We ran PBE on a (10-10) film of ZrN (about 8 Å thick, with Ta for the outermost Zr) (remark: doubtful) and found that its density of states within about 0.2 eV of the Fermi energy is 0.318 states/eV per atom. When the (100) In2 O3 surface (space group C2/m) (17.4 Å film) is calculated with PBEsol, the surface energy γ is 0.88 J m-2. When Mg3 O4 Pb1 (space group I4mm) is calculated with PBE+D3(BJ), the CBM effective mass is 0.88 m_e. We ran PET-MAD-S 1.6+D3(BJ) (machine-learned potential) on In4 S1 Se1 Te2 (space group Pm) and found that its wavenumber of the lowest-lying optical phonon at the Brillouin zone centre (negative if imaginary) is 36.74 cm^-1.